At the HSE06 level, an Ir dopant on a C site in 3C-silicon carbide (space group #216) (atoms exchanged with reservoirs of the pure elements) (remark: a hybrid suits this metal reservoir poorly; not checked against measurements) shows a formation energy (E_F = E_g/2) of 3.24 eV, an equilibrium charge state for a mid-gap Fermi level of 1 e and a defect formation energy at the valence band maximum (q = +1) of 2.13 eV. According to r²SCAN with HSE06 band edges, a Pb dopant on a Ga site in zinc-blende gallium(III) arsenide (space group #216) (atoms exchanged with reservoirs of the pure elements) (remark: not checked against measurements) has a formation energy (E_F = E_g/2) of 1.69 eV and an equilibrium charge state for a mid-gap Fermi level of 1 e. According to HSE06, a Co dopant on a Ti site in cubic strontium titanium oxide (space group #221) (atoms exchanged with reservoirs of the pure elements) (remark: a hybrid suits this metal reservoir poorly; not checked against measurements) has a formation energy (E_F = E_g/2) of 6.76 eV, an equilibrium charge state for a mid-gap Fermi level of -2 e, a defect formation energy at the valence band maximum (q = +3) of 6.47 eV, a defect formation energy at the valence band maximum (q = +2) of 6.91 eV, a defect formation energy at the valence band maximum (q = +1) of 7.36 eV and a defect formation energy at the valence band maximum (q = 0) of 7.84 eV. According to HSE06, a Gd dopant on a Si site in α-silicon nitride (6c site, 4 nitrogen neighbours, average distance 1.74 Å, chemical potentials fixed at the pure-element values) (remark: the guest's 4f shell is frozen; not checked against measurements) has a formation energy (E_F = E_g/2) of 2.08 eV, an equilibrium charge state for a mid-gap Fermi level of -1 e, a defect formation energy at the valence band maximum (q = +1) of 1.47 eV and a defect formation energy at the valence band maximum (q = -1) of 5.15 eV. At the HSE06 level, Sc on Ge's site in α-GeTe (space group R3m) (with the pure elements as reservoirs) (remark: a hybrid suits this metal reservoir poorly; not checked against measurements) shows a formation energy (E_F = E_g/2) of -2.61 eV, an equilibrium charge state for a mid-gap Fermi level of 1 e and a defect formation energy at the valence band maximum (q = +1) of -2.97 eV. According to HSE06, the F interstitial in B-tantalum(V) oxide (atoms exchanged with reservoirs of the pure elements) (remark: a lower state may be missing; not checked against measurements) has a formation energy (E_F = E_g/2) of 0.08 eV, an equilibrium charge state for a mid-gap Fermi level of -1 e and a defect formation energy at the valence band maximum (q = -1) of 2.46 eV. At the r²SCAN+rVV10 with HSE06 band edges level, interstitial C in AlSb (space group F-43m) (with the pure elements as reservoirs) (remark: a lower state may be missing; not checked against measurements) shows a formation energy (E_F = E_g/2) of 4.08 eV and an equilibrium charge state for a mid-gap Fermi level of 0.00 e. At the rev-vdW-DF2 with HSE06 band edges level, the Ru interstitial in hafnium dioxide (space group #29) (atoms exchanged with reservoirs of the pure elements) (remark: a lower state may be missing; not checked against measurements) shows a formation energy (E_F = E_g/2) of 5.66 eV and an equilibrium charge state for a mid-gap Fermi level of 2 e. At the r²SCAN+rVV10 with HSE06 band edges level, Mg on In's site in zinc-blende InAs (space group F-43m) (with the pure elements as reservoirs) (remark: not checked against measurements) shows a formation energy (E_F = E_g/2) of 0.05 eV and an equilibrium charge state for a mid-gap Fermi level of -1 e. At the rev-vdW-DF2 with HSE06 band edges level, W on Ga's site in CuAu-ordered GaAlAs2 (space group P-4m2) (an ordered alloy, with the pure elements as reservoirs) (remark: not checked against measurements) shows a formation energy (E_F = E_g/2) of 3.68 eV and an equilibrium charge state for a mid-gap Fermi level of 1 e. According to r²SCAN with HSE06 band edges, a Ta dopant on an Al site in zinc-blende aluminum arsenide (space group #216) (atoms exchanged with reservoirs of the pure elements) (remark: not checked against measurements) has a formation energy (E_F = E_g/2) of 2.75 eV and an equilibrium charge state for a mid-gap Fermi level of 1 e. At the r²SCAN with HSE06 band edges level, a Re dopant on a Ga site in beta-gallia (space group #12) (4i site, CN = 6 (O), d_avg = 2.00 Å, each μ equal to that of the pure element) (remark: not checked against measurements) shows a formation energy (E_F = E_g/2) of 1.59 eV and an equilibrium charge state for a mid-gap Fermi level of 1 e. At the HSE06 level, Ga on Si's site in Si2CN4 (space group Aea2) (with the pure elements as reservoirs) (remark: not checked against measurements) shows a formation energy (E_F = E_g/2) of 1.97 eV, an equilibrium charge state for a mid-gap Fermi level of -1 e, a defect formation energy at the valence band maximum (q = 0) of 4.25 eV and a defect formation energy at the valence band maximum (q = -1) of 4.87 eV. At the HSE06 level, a H dopant on a Se site in α-germanium monoselenide (atoms exchanged with reservoirs of the pure elements) (remark: not checked against measurements) shows a formation energy (E_F = E_g/2) of 2.17 eV, an equilibrium charge state for a mid-gap Fermi level of 1 e, a defect formation energy at the valence band maximum (q = +1) of 1.49 eV and a defect formation energy at the valence band maximum (q = -1) of 3.03 eV. According to r²SCAN with HSE06 band edges, a C dopant on a Si site in α-quartz silicon dioxide (space group #154) (atoms exchanged with reservoirs of the pure elements) (remark: not checked against measurements) has a formation energy (E_F = E_g/2) of 7.05 eV and an equilibrium charge state for a mid-gap Fermi level of 0.00 e. At the r²SCAN with HSE06 band edges level, B on O's site in HfZrO4 (space group Cmmm) (on the 4j site with 2 Hf + 1 Zr neighbours at a mean 2.10 Å, with the pure elements as reservoirs) (remark: an unsure finite-size correction; not checked against measurements) shows a formation energy (E_F = E_g/2) of 4.42 eV and an equilibrium charge state for a mid-gap Fermi level of 5 e. According to r²SCAN with HSE06 band edges, Y on In's site in bixbyite In2O3 (space group Ia-3) (on the 24d site with 6 O neighbours at a mean 2.19 Å, with the pure elements as reservoirs) (remark: not checked against measurements) has a formation energy (E_F = E_g/2) of -4.73 eV and an equilibrium charge state for a mid-gap Fermi level of 0.00 e. At the r²SCAN+rVV10 with HSE06 band edges level, a Mo dopant on an In site in indium(III) antimonide-I (atoms exchanged with reservoirs of the pure elements) (remark: an unsure finite-size correction; not checked against measurements) shows a formation energy (E_F = E_g/2) of 2.62 eV and an equilibrium charge state for a mid-gap Fermi level of 1 e. According to rev-vdW-DF2 with HSE06 band edges, a Sr dopant on a Ba site in rhombohedral barium titanium oxide (atoms exchanged with reservoirs of the pure elements) (remark: not checked against measurements) has a formation energy (E_F = E_g/2) of -0.03 eV and an equilibrium charge state for a mid-gap Fermi level of 0.00 e. At the rev-vdW-DF2 with HSE06 band edges level, interstitial Ti in rutile SnO2 (space group P42/mnm) (with the pure elements as reservoirs) (remark: a lower state may be missing; an unsure finite-size correction; not checked against measurements) shows a formation energy (E_F = E_g/2) of -4.62 eV and an equilibrium charge state for a mid-gap Fermi level of 4 e. According to rev-vdW-DF2 with HSE06 band edges, Si on Sn's site in α-SnO (space group P4/nmm) (with the pure elements as reservoirs) (remark: an unsure finite-size correction; not checked against measurements) has a formation energy (E_F = E_g/2) of 0.03 eV and an equilibrium charge state for a mid-gap Fermi level of 0.00 e. At the rev-vdW-DF2 with HSE06 band edges level, a S dopant on a N site in wurtzite indium(III) nitride (atoms exchanged with reservoirs of the pure elements) (remark: an unsure finite-size correction; not converged with the cell's size; not checked against measurements) shows a formation energy (E_F = E_g/2) of -1.62 eV and an equilibrium charge state for a mid-gap Fermi level of 1 e. According to rev-vdW-DF2 with HSE06 band edges, Mo on Ti's site in rutile TiO2 (space group P42/mnm) (with the pure elements as reservoirs) (remark: not checked against measurements) has a formation energy (E_F = E_g/2) of 2.54 eV and an equilibrium charge state for a mid-gap Fermi level of 2 e. At the rev-vdW-DF2 with HSE06 band edges level, the Pd interstitial in wurtzite gallium(III) nitride (atoms exchanged with reservoirs of the pure elements) (remark: a lower state may be missing; not checked against measurements) shows a formation energy (E_F = E_g/2) of 6.09 eV and an equilibrium charge state for a mid-gap Fermi level of 0.00 e. At the rev-vdW-DF2 with HSE06 band edges level, Sn on Ta's site in ferroelectric LiTaO3 (space group R3c) (with the pure elements as reservoirs) (remark: not checked against measurements) shows a formation energy (E_F = E_g/2) of 5.29 eV and an equilibrium charge state for a mid-gap Fermi level of -1 e. According to rev-vdW-DF2 with HSE06 band edges, the K interstitial in inverse spinel zinc orthostannate (space group #91) (atoms exchanged with reservoirs of the pure elements) (remark: a lower state may be missing; not checked against measurements) has a formation energy (E_F = E_g/2) of 1.05 eV and an equilibrium charge state for a mid-gap Fermi level of 1 e. At the HSE06 level, a Pt dopant on an Al site in ordered Ga₀.₁₂₅Al₀.₈₇₅N (space group #8) (ordered compound, not a random alloy, Wyckoff site 2a, 4 × N at d_avg = 1.90 Å, Δμ_i = 0 for every element i (relative to the pure element)) (remark: a hybrid suits this metal reservoir poorly; not checked against measurements) shows a formation energy (E_F = E_g/2) of 7.64 eV, an equilibrium charge state for a mid-gap Fermi level of 0.00 e, a defect formation energy at the valence band maximum (q = +2) of 5.70 eV, a defect formation energy at the valence band maximum (q = +1) of 6.18 eV, a defect formation energy at the valence band maximum (q = 0) of 7.64 eV and a defect formation energy at the valence band maximum (q = -1) of 10.40 eV. At the r²SCAN+rVV10 with HSE06 band edges level, a C dopant on a S site in 1T-hafnium disulphide (space group #164) (atoms exchanged with reservoirs of the pure elements) (remark: not checked against measurements) shows a formation energy (E_F = E_g/2) of 5.01 eV and an equilibrium charge state for a mid-gap Fermi level of -2 e. According to HSE06, a Ti dopant on a La site in hexagonal lanthanum(III) oxide (atoms exchanged with reservoirs of the pure elements) (remark: a hybrid suits this metal reservoir poorly; not checked against measurements) has a formation energy (E_F = E_g/2) of 0.52 eV, an equilibrium charge state for a mid-gap Fermi level of 1 e, a defect formation energy at the valence band maximum (q = +1) of -2.12 eV, a defect formation energy at the valence band maximum (q = 0) of 1.96 eV, a defect formation energy at the valence band maximum (q = -1) of 6.72 eV and a defect formation energy at the valence band maximum (q = -2) of 11.57 eV. At the rev-vdW-DF2 with HSE06 band edges level, Pb on Al's site in wurtzite AlN (space group P63mc) (with the pure elements as reservoirs) (remark: not checked against measurements) shows a formation energy (E_F = E_g/2) of 6.62 eV and an equilibrium charge state for a mid-gap Fermi level of 1 e. At the HSE06 level, the Ni interstitial in m-zirconium oxide (atoms exchanged with reservoirs of the pure elements) (remark: a lower state may be missing; a hybrid suits this metal reservoir poorly; not checked against measurements) shows a formation energy (E_F = E_g/2) of 0.80 eV, an equilibrium charge state for a mid-gap Fermi level of 2 e, a defect formation energy at the valence band maximum (q = +3) of -5.00 eV, a defect formation energy at the valence band maximum (q = +2) of -4.47 eV, a defect formation energy at the valence band maximum (q = +1) of -1.65 eV and a defect formation energy at the valence band maximum (q = 0) of 2.79 eV. According to HSE06, a Be dopant on a Zn site in indium gallium zinc oxide (space group #160) (atoms exchanged with reservoirs of the pure elements) (remark: not checked against measurements) has a formation energy (E_F = E_g/2) of -1.66 eV, an equilibrium charge state for a mid-gap Fermi level of 0.00 e and a defect formation energy at the valence band maximum (q = 0) of -1.66 eV.